## LaAsS (Pnma), temperature: 900, bands: hse06, carriers: electrons, doping: 19
strained cells' stresses (r²SCAN) results
longitudinal elastic modulus (AMSET input): 130 GPa

## Cu2CdSiTeS3 (Cm)
strained cells' stresses (r²SCAN) results
longitudinal elastic modulus (AMSET input): 109 GPa

## Ag2ZnSiTe4 (I-4), temperature: 600, bands: hse06, carriers: holes, doping: 19
strained cells' stresses (r²SCAN) results
longitudinal elastic modulus (AMSET input): 70 GPa

## Cu2ZnSiTe3S (Cm)
strained cells' stresses (r²SCAN) results
longitudinal elastic modulus (AMSET input): 102 GPa

## Cu2SiTe3 (Pnnm), temperature: 900, bands: hse06, carriers: holes, doping: 19
strained cells' stresses (r²SCAN) results
longitudinal elastic modulus (AMSET input): 59 GPa

## Ag2InGaTe4 (I-4), temperature: 900, bands: hse06, carriers: electrons, doping: 19
strained cells' stresses (r²SCAN+rVV10) results
longitudinal elastic modulus (AMSET input): 67 GPa

## Ga4SnTe9 (P4), temperature: 600, bands: hse06, carriers: electrons, doping: 19
strained cells' stresses (r²SCAN+rVV10) results
longitudinal elastic modulus (AMSET input): 50 GPa

## K2Na2InAl3Bi4Sb12 (Pm), temperature: 600, bands: hse06, carriers: electrons, doping: 19
strained cells' stresses (r²SCAN+rVV10) results
longitudinal elastic modulus (AMSET input): 46 GPa

## GaGe2AsTe6 (R3), temperature: 600, bands: hse06, carriers: holes, doping: 19
strained cells' stresses (r²SCAN+rVV10) results
longitudinal elastic modulus (AMSET input): 50 GPa

## LiZrPdIn (F-43m), temperature: 600, bands: hse06, carriers: holes, doping: 19
strained cells' stresses (r²SCAN) results
longitudinal elastic modulus (AMSET input): 197 GPa

## CsSnSb (P63mc), temperature: 600, bands: hse06, carriers: holes, doping: 19
strained cells' stresses (r²SCAN+rVV10) results
longitudinal elastic modulus (AMSET input): 44 GPa

## BaCu2SnTe4 (P3121), temperature: 600, bands: hse06, carriers: electrons, doping: 19
strained cells' stresses (r²SCAN+rVV10) results
longitudinal elastic modulus (AMSET input): 61 GPa

## InSe (Pnnm), temperature: 600, bands: hse06, carriers: electrons, doping: 19
strained cells' stresses (r²SCAN+rVV10) results
longitudinal elastic modulus (AMSET input): 59 GPa

## Be3As2 (I-42d), temperature: 300, bands: hse06, carriers: electrons, doping: 19
strained cells' stresses (r²SCAN+rVV10) results
longitudinal elastic modulus (AMSET input): 170 GPa

## Ga2GeS (I-42d), temperature: 900, bands: hse06, carriers: holes, doping: 19
strained cells' stresses (r²SCAN) results
longitudinal elastic modulus (AMSET input): 116 GPa

## AlGeO2N (Cc), temperature: 300, bands: hse06, carriers: electrons, doping: 19
strained cells' stresses (r²SCAN) results
longitudinal elastic modulus (AMSET input): 365 GPa

## La3AlPo6 (Cmc21), temperature: 900, carriers: holes, doping: 19
DFT-r2SCAN results
longitudinal elastic modulus (AMSET input): 54 GPa

## Ba3BiN (P63/mmc), temperature: 900, bands: hse06, carriers: holes, doping: 19
strained cells' stresses (r²SCAN) results
longitudinal elastic modulus (AMSET input): 46 GPa

## Cu3ScSe3 (R-3), temperature: 300, bands: hse06, carriers: electrons, doping: 19
strained cells' stresses (r²SCAN+rVV10) results
longitudinal elastic modulus (AMSET input): 121 GPa

## GaRh3O6 (Pc), temperature: 900, bands: hse06, carriers: electrons, doping: 19
strained cells' stresses (r²SCAN) results
longitudinal elastic modulus (AMSET input): 386 GPa

## AgAuSb2Te2 (Cc), temperature: 600, bands: hse06, carriers: holes, doping: 19
strained cells' stresses (r²SCAN+rVV10) results
longitudinal elastic modulus (AMSET input): 63 GPa

## CuCdAuSiTe4 (Pc)
strained cells' stresses (r²SCAN+rVV10) results
longitudinal elastic modulus (AMSET input): 83 GPa

## TlCuO (I41/a), temperature: 900, bands: hse06, carriers: electrons, doping: 19
strained cells' stresses (r²SCAN+U) results
longitudinal elastic modulus (AMSET input): 28 GPa

## HgZnTe2 (Pna21)
strained cells' stresses (r²SCAN) results
longitudinal elastic modulus (AMSET input): 69 GPa